First-principles data

r2SCAN+rVV10//rev-vdW-DF2 run on the reaction Ni(CH3CH(CH3)NCHCHNC(CH3)CH3)* → Ni* + CH3CH(CH3)NCHCHNC(CH3)CH3* on Ni/Si-terminated NiSi(111) (remark: the same calculation in rev-vdW-DF2 missed its lab check; the saddle has no imaginary mode on a rigid slab; the barrier may be far too high, as the path may not begin at the reactant's lowest pose) finished: activation barrier from the adsorbed reactant = 0.96 eV
HSE06 run on Pca2₁ HfO2 with Lu on 3.12% and Nb on 3.12% of the cation sites, fully relaxed, one Hf30LuNbO64 special quasirandom structure (SQS), single-domain, x_1 along the long axis and x_3 along P, with P referenced to fluorite (remark: not checked against measurements) finished: piezoelectric constant e33 = -1.31 C/m², piezoelectric constant e31 = -2.03 C/m², piezoelectric constant e32 = -1.46 C/m², piezoelectric constant e15 = -0.33 C/m², piezoelectric constant e24 = 0.57 C/m²
transition-state theory on ωB97M(2)//PBE0-D3(BJ) run on the gas-phase reaction HfCp2(OiPr)2 → HfCp2H(OiPr) + Me2CO (remark: not checked against measurements) finished: log10 of the high-pressure rate constant in s⁻¹ (200 °C) = -10.5, log10 of the high-pressure rate constant in s⁻¹ (300 °C) = -6.4, log10 of the high-pressure rate constant in s⁻¹ (400 °C) = -3.4
r2SCAN run on vacant O site in amorphous InGaZnO4, realization no. 8 of the 168-atom cell, electron chemical potential at the CBM, atomic reference ½O2 (remark: a learned potential made the glass; not checked against measurements) finished: formation energy at the most stable site (charge 0) = 2.73 eV
optB88-vdW//rev-vdW-DF2 run on an adlayer of CN on Si-terminated hexagonal MoSi2(10-11), 1.07 nm² cell (remark: not checked against measurements; the surface itself rearranges; at best metastable in rev-vdW-DF2; may be far too high, as forms that rebuild the surface were set aside) finished: mean formation energy per adsorbate (13.1 per nm², against CH4(g), NH3(g) and H2(g)) = 2.49 eV, mean formation energy per adsorbate (15.0 per nm², against CH4(g), NH3(g) and H2(g)) = 2.90 eV
HSE06 on r2SCAN geometries run on amorphous indium gallium zinc oxide with an atomic ratio of In:Ga:Zn = 2:2:1, Ga atom (bonded to 5 O at 1.85 to 2.12 Å), pristine structure from quench run 4 (remark: such values missed their lab check; a learned potential made the glass) finished: quadrupole coupling C_Q of ⁷¹Ga = -14.4 MHz
rev-vdW-DF2//r2SCAN+rVV10 run on bare W(110), tricarbonyl(cycloheptatriene)molybdenum adsorbed on a full inhibitor layer of trimethoxy(propyl)silane (bound by Si(nPr)(OMe)3 → SiC5H13O2* + CH2O* + ½ H2; 2.0 per nm²), less one molecule per cell,, 1.48 nm² cell (remark: not checked against measurements; the adsorbed molecule has taken so much charge that it has all but reacted; the reference layer relaxed to a lower form) finished: molecular adsorption energy (negative if bound) = -4.95 eV
r2SCAN run on Y-doped wurtzite AlN (16.7% of cations replaced), dopants in full columns along [0001], fully relaxed Al40Y8N48 supercell (remark: the same calculation in HSE06 missed its lab check) finished: computed band gap (counting any defect levels) = 3.76 eV
r2SCAN ΔSCF on r2SCAN+rVV10 geometries run on clean α-Al2O3(0001) surface, C atom (bonded to 2 O and C, and to O of the surface) of intact adsorbed CF3COOH, adsorbed at a surface density of 0.73 × 10¹⁴ per cm² (remark: not checked against measurements; at best metastable, as a reacted form is lower; a bond of the surface opens) finished: core-level C 1s binding-energy shift (relative to C bonded to 2 O and C in gaseous CF3COOH) = -1.61 eV, initial-state part of the C 1s shift (relative to C bonded to 2 O and C in gaseous CF3COOH) = 0.17 eV, final-state (screening) part of the C 1s shift (relative to C bonded to 2 O and C in gaseous CF3COOH) = -1.78 eV
r2SCAN+rVV10 run on β-Si3N4(0001) with 6.0 NH2 and 6.0 NH per nm², etch step (*N)2(*NH)ZrF + H2O(g) → (*N)2ZrF(OH)···*NH2 (H2O adding across the Zr-N back bond (to *NH); Zr in place of the reacting Si atom; the site also has a dative bond to *NH), 1.50 nm² cell finished: change in the cell's outward dipole (with the products adsorbed, from the surface before the step) = -0.04 e Å
optB88-vdW//rev-vdW-DF2 run on the reaction Al(CH3CH(CH2)CH3)Cl2* → Al(CH3CH(CH2)CH3)Cl* + Cl* on Al/Sc-terminated Al3Sc(111) (remark: this method puts whole depositions too far uphill) finished: reaction energy (each species adsorbed separately) = -0.18 eV
a collision-limit estimate on ωB97M-V//PBE0-D3(BJ) run on gas-phase reaction Mg(SiMe3)2 → Mg(SiMe3) + SiMe3 (remark: not checked against measurements) finished: log10 of an upper bound on the high-pressure rate constant in s⁻¹ (200 °C) = -6.5, log10 of an upper bound on the high-pressure rate constant in s⁻¹ (300 °C) = -2.0, log10 of an upper bound on the high-pressure rate constant in s⁻¹ (400 °C) = 1.1
r2SCAN ΔSCF run on tetragonal germanium dioxide, titanium-on-germanium substitution, charge 0, atom: O with 2 Ge at 1.88 to 1.90 Å and 1 Ti at 1.93 Å, 1.9 Å from the defect (remark: such values missed their lab check) finished: core-level O 1s binding-energy shift (relative to the perfect crystal) = -0.33 eV, initial-state part of the O 1s shift (relative to the perfect crystal) = -0.14 eV, final-state (screening) part of the O 1s shift (relative to the perfect crystal) = -0.19 eV
PBE0-D3(BJ)/SMD//B3LYP-D4 with no outer waters run on reaction [Cu(H2O)6]²⁺ + C2H3O3⁻ ⇌ [Cu(C2H3O3)(H2O)4]⁺ + 2 H2O in aqueous solution, ligand, in any protonation state: glycolate (remark: the same calculation in ωB97M-V/SMD missed its lab check; the method's mean absolute error on like measurements is 8.8 log units) finished: log10 of the binding constant at 25 °C = 8.6
transition-state theory on HSE06-D3(BJ)//r2SCAN+rVV10 run on α-cristobalite SiO2(101) with 4.9 single silanols per nm², reaction OH* + MeSO3H → O3SMe* + H2O (surface group's replacement), 1.63 nm² cell (remark: not checked against measurements) finished: log10 of the rate constant of crossing the barrier in s⁻¹ (from the adsorbed state, 400 °C) = 4.9
r2SCAN+rVV10 run on tetragonal (P42/nmc) ZrO2 with Sr on 3.12% of the cation sites and compensating vacancies on 1.56% of the O sites, clamped to the polar phase's (001) plane at -2% biaxial strain, in its own lowest orientation, one quasi-random Zr31SrO63 cell (remark: not checked against measurements) finished: shortest edge of the pseudocubic cell = 4.965 Å, middle edge of the pseudocubic cell = 5.176 Å, longest edge of the pseudocubic cell = 5.224 Å
r2SCAN run on Os (P63/mmc), Co migration by the vacancy mechanism, on Os's site, paired with a vacancy of Os finished: Bader charge of Co (in the lowest state) = 0.24 e, magnetic moment of Co (in the lowest state) = 1.06 μB, relaxation volume (in the lowest state) = -7.2 Å³, shortest Co-Os distance (in the lowest state) = 2.64 Å
scalar-relativistic r2SCAN run on Na + Pt system (two neutral atoms in free space), lowest-energy state found, with respect to the isolated atoms (remark: not checked against measurements; lacks spin-orbit coupling, which matters here) finished: interaction energy (0.9 Å apart) = 157.4 eV, interaction energy (1 Å apart) = 98.82 eV, interaction energy (1.1 Å apart) = 62.29 eV, interaction energy (1.2 Å apart) = 39.32 eV, interaction energy (1.3 Å apart) = 24.49 eV, interaction energy (1.4 Å apart) = 15.10 eV
r2SCAN+rVV10 run on non-polar orthorhombic (Pbcn) HfO2 with Si on 6.25% of the cation sites, stress-free, one quasi-random Hf30Si2O64 cell finished: mean Bader charge of Si = 3.31 e, mean Bader charge of Hf = 2.74 e, mean Bader charge of O = -1.39 e
ωB97M-V//ωB97X-D3(BJ) run on gas-phase dissociative electron attachment e⁻ + RuMeCl2 → RuCl2 + CH3⁻ (remark: not checked against measurements) finished: thermochemical threshold energy at 0 K = 1.79 eV
rev-vdW-DF2//r2SCAN+rVV10 run on clean Mo(110), reaction [C4H9S]* + MoOCl4 → Cl* + [C4H9S]MoOCl3* at a full inhibitor layer of butanethiol (bound by BuSH → C4H9S* + ½ H2; 5.9 per nm²), 1.54 nm² periodic slab model (remark: not checked against measurements; the top may be a constrained point on the way into the layer) finished: transition-state energy (relative to the separated reactants) = 0.55 eV
LDA run on tetragonal (P42/nmc) HfO2 with Gd on 6.25% of the cation sites, Ti on 3.12% of the cation sites and compensating vacancies on 1.56% of the O sites, stress-free, one quasi-random Hf29Gd2TiO63 cell (remark: not checked against measurements) finished: shortest edge of the pseudocubic cell = 5.034 Å, middle edge of the pseudocubic cell = 5.034 Å, longest edge of the pseudocubic cell = 5.082 Å
LDA run on Al-substituted wurtzite Ga0.75Sc0.25N (33.3% cation-site substitution), zero stress, single Ga20Al16Sc12N48 SQS, monodomain state (remark: not checked against measurements) finished: elastic constant C11 = 313 GPa, elastic constant C12 = 151 GPa, elastic constant C13 = 129 GPa, elastic constant C33 = 256 GPa, elastic constant C44 = 87 GPa
HSE06 ΔSCF on r2SCAN+rVV10 geometries run on bare MgO(100), surface O atom (bonded to 5 Mg, and to C of the adsorbate; 0.1 Å above the adsorbate-free surface's top heavy atom) beside intact adsorbed CF2, coverage 0.71 per nm² (remark: its lab check passed, but had no case like this; at best metastable, as a reacted form is lower) finished: core-level O 1s binding energy (from the vacuum level of the adsorbate-free surface, calibrated to one measured line) = 536.22 eV, core-level O 1s binding-energy shift (relative to the substrate's own line) = 2.52 eV